alpha-Al$_{2}$O$_{3}$, Cl substitutional on O neighboring a Ge substitutional on Al, charge +1, spin 1/2, about C1 symmetry, nucleus: O with 3 Al at 1.85 to 2.01 Å and 1 Ge at 2.18 Å, 2.18 Å from the atom with the most spin / DD-PBE0 on HSE06 geometries (remark: this charge is never the stable one) / isotropic ¹⁷O hyperfine coupling a -54.5 MHz / axial ¹⁷O hyperfine coupling b (A∥ = a + 2b) -12.2 MHz / net spin on the atom (in its Voronoi cell) 0.073 electrons
monoclinic HfO2 (space group P21/c), Ag on Hf's site, charge -2, spin 1/2, about C1 symmetry, nucleus: O with 2 Hf at 1.99 to 2.06 Å and 1 Ag at 2.06 Å, 2.06 Å from the atom with the most spin / PBEsol on HSE06 geometries / isotropic ¹⁷O hyperfine coupling a -52.0 MHz / axial ¹⁷O hyperfine coupling b (A∥ = a + 2b) -22.8 MHz / quadrupole coupling eQVzz/h of ¹⁷O -3.15 MHz / net spin on the atom (in its Voronoi cell) 0.144 electrons